Computed values

[DFT-PBEsol] Ga7P6As in R3m: mean atomic volume = 20.5 Å³/atom